Computed values

C15 NbCr$_{2}$, Na incorporated on the Cr sublattice (Na$_{Cr}$), 1 in 16; HSE06 (remark: doubtful: it includes the strain energy of another functional's geometry); substitution energy E$_{sub}$ 3.71 eV
monoclinic TaMo$_{10}$ (C2/m, no. 12); r2SCAN+SOC (remark: doubtful: it includes the strain energy of another functional's geometry); E$_{form}$ -0.05 eV atom⁻¹
Pb2CdSe3 (P-3m1); LDA; electron band mass 0.21 m0
monoclinic Nb$_{9}$Ni$_{2}$Pt$_{16}$ (C2/m, no. 12), middle pair; r2SCAN+SOC (remark: doubtful: it includes the strain energy of another functional's geometry); pair interaction energy (negative = attractive) -0.049 eV
monoclinic ordered Zr$_{0.25}$Ti$_{0.75}$Ge$_{0.75}$Si$_{1.25}$ (P2, no. 3), Al incorporated on the Ge sublattice (Al$_{Ge}$) (next to 2 Ge, 7 Si, 3 Ti and 2 Zr), 1 in 9; LDA (remark: doubtful: it includes the strain energy of another functional's geometry); substitution energy E$_{sub}$ 0.34 eV
Pd8Si2P (P-1), neutral Pd-on-Si antisite, 33-atom cell, from the pure elements; HSE06 (remark: doubtful: it includes the strain energy of another functional's geometry); formation enthalpy 3.30 eV
KP2BiSe6 (P21), neutral Se-on-Bi antisite, 40-atom cell, from the pure elements; r2SCAN+rVV10; formation enthalpy 2.50 eV
trigonal MgBeZn$_{2}$Te$_{4}$ (P3m1, no. 156), neutral Be-on-Zn antisite (Be$_{Zn}$) (site 1 of 2), 32-atom cell, from the pure elements; PBEsol; formation enthalpy 0.22 eV
monoclinic RuBi$_{2}$O$_{6}$ (C2/m, no. 12), Si incorporated on the Bi sublattice (Si$_{Bi}$) (8-fold site), 1 in 8; PBEsol; DOS near E$_{F}$ (about ±0.4 eV) 0.381 states/eV per atom
rhombohedral Pb$_{3}$CdS$_{2}$Se$_{2}$ (R3m, no. 160), As incorporated on the S sublattice (As$_{S}$) (next to 3 Cd and 3 Pb), 1 in 8; vdW-DF (remark: doubtful: the moment doesn't fit the electron count, so bands are partly filled on this k-mesh); total spin magnetic moment of the cell 0.851 μ_B; max. atomic spin moment m$_{s}$ 0.232 μ_B
rhombohedral Pu$_{2}$ZnGa$_{3}$ (R$\bar{3}$m, no. 166); PET-OMat-S (machine-learned potential); transverse wave speed c$_{T}$ in a polycrystalline solid 1.805 km s⁻¹; θ$_{D}$ from elastic constants 223.1 K
Ag8Sn (I4/mmm); PBEsol (remark: doubtful); DOS near E$_{F}$ (about ±0.2 eV) 0.238 states/eV per atom
rhombohedral MgGeSn$_{2}$O$_{6}$ (R3, no. 146), Pb incorporated on the Sn sublattice (Pb$_{Sn}$) (site 2 of 2), 1 in 8; r2SCAN0; computed largest eigenvalue gap in the neighborhood of the Fermi level 2.901 eV; computed gap between the highest occupied and lowest unoccupied levels 2.901 eV
MnCoFe4Pt2Pd2Ni2 (Pm); MACE-MPA-0 (machine-learned potential); Hill shear modulus 64.13 GPa; VRH Young's modulus 170.8 GPa; maximum zone-centre vibrational frequency of the computational cell 239.8 cm-1; energy of mixing ΔE$_{mix}$ (reference states: MnCoFe$_{6}$Pd$_{2}$Ni$_{2}$ and MnCoPt$_{6}$Pd$_{2}$Ni$_{2}$, both in space group Pm) -15.44 meV/atom; ν$_{VRH}$ 0.331; longitudinal sound velocity v$_{l}$ (polycrystalline) 4.809 km s⁻¹
antiperovskite Sc3InN (Pm-3m), Lu substituting for In, 25% Lu; PBEsol (remark: doubtful: the average over energy may be far from the value at the Fermi level itself, and can even change the other way); DOS near E$_{F}$ (about ±0.4 eV) 0.767 states/eV per atom
triclinic LiO$_{8}$ (P$\bar{1}$, no. 2), Ca incorporated on the Li sublattice (Ca$_{Li}$), 1 in 4; rVV10 (remark: doubtful: a missing or small moment may come from starting with too little spin, or none); substitution energy E$_{sub}$ -2.31 eV
Mo3ReS6Te2 (Pmm2, #25), Te_i×, 24-site supercell, all Δμ = 0 relative to the elemental phases; GAM (remark: doubtful: it includes the strain energy of another functional's geometry); formation enthalpy 3.48 eV
cubic Zr$_{3}$Zn$_{2}$O (P4$_{1}$32, no. 213), (001) surface, 3.6 Å film; PBEsol; DOS near E$_{F}$ (about ±0.2 eV) 1.054 states/eV per atom
tetragonal Mg$_{2}$WPd$_{9}$ (P4/mmm, no. 123), Al incorporated on the Mg sublattice (Al$_{Mg}$), 1 in 8; HSE06; DOS near E$_{F}$ (about ±0.4 eV) 0.346 states/eV per atom
rhombohedral Te$_{4}$O$_{9}$ (R$\bar{3}$, no. 148), Pd incorporated on the Te sublattice (Pd$_{Te}$) (6-fold site), 1 in 8; r2SCAN+rVV10; lattice parameter a 9.306 Å; unit-cell parameter c 14.06 Å; mean dopant–neighbour distance over the 6 closest atoms 1.977 Å; relative change in volume per atom -2.707 %
MnFe5Ni4 (P4/mmm), Co substituting for Ni (next to 4 Fe, 4 Mn and 4 Ni), 12.5% Co; r2SCAN; DOS near E$_{F}$ (about ±0.4 eV) 0.623 states/eV per atom; electron spin polarization in an energy window around E$_{F}$ -56.26 %; total spin magnetic moment of the cell 41.08 μ_B; max. atomic spin moment m$_{s}$ 3.407 μ_B
ZrSeHI (R3m); rev-vdW-DF2; E$_{form}$ -1.14 eV atom⁻¹
monoclinic Na$_{2}$Cu$_{2}$ZrS$_{4}$ (C2/m, no. 12); PBEsol; atomic volume 18.0 Å3/atom
orthorhombic Ag$_{2}$HgGeS$_{2}$Se$_{2}$ (Fmm2, no. 42), (110) surface, 5.8 Å film; PBEsol; E$_{vac}$ − E$_{CBM}$ 4.61 eV
cubic potassium hexabromoiridate, (111) surface, 17.6 Å film; PBEsol; WF 5.81 eV
NbMo2SSe5 (Cm), sheet, 2 layers; r2SCAN+rVV10 (remark: doubtful); WF 5.69 eV
monoclinic YSc$_{4}$ (C2/m, no. 12), neutral Y-on-Sc antisite (Y$_{Sc}$), 30-atom cell, Y-rich; PET-OMat-S (machine-learned potential); formation enthalpy 0.14 eV
YNbSn (P4/nmm); MACE-MPA-0 (machine-learned potential) (remark: doubtful: the cell is unstable against strain in DFT); Hill shear modulus 37.33 GPa; VRH Young's modulus 97.04 GPa; stiffness matrix element C11 112.5 GPa; stiffness matrix element C12 88.43 GPa; stiffness matrix element C13 49.59 GPa; stiffness matrix element C33 128.5 GPa
tetragonal MgPt$_{2}$Al (I4/mmm, no. 139), (100) surface, 6.1 Å film; r2SCAN; DOS near E$_{F}$ (about ±0.2 eV) 0.387 states/eV per atom
orthorhombic HfTi$_{2}$Cu$_{3}$Ga$_{3}$ (Amm2, no. 38); r2SCAN; atomic volume 14.9 Å3/atom
tetragonal MgSc$_{3}$In$_{2}$ (P4/mmm, no. 123); MACE-MPA-0 (machine-learned potential); Hill shear modulus 24.94 GPa; VRH Young's modulus 65.43 GPa; stiffness matrix element C11 68.39 GPa; stiffness matrix element C12 55.71 GPa; stiffness matrix element C13 51.42 GPa; stiffness matrix element C33 68.15 GPa
orthorhombic Fe$_{4}$Co (Fmmm, no. 69); r2SCAN+rVV10; E$_{form}$ -0.07 eV atom⁻¹